According to r2SCAN+U, Ni$_{3}$CoF$_{8}$ (C222) has a conduction-band effective mass of 28.00 m₀.

According to r2SCAN+U+rVV10, WMo$_{2}$Cl$_{12}$ (P$\bar{3}$1m) has a conduction-band effective mass of 2.20 m₀.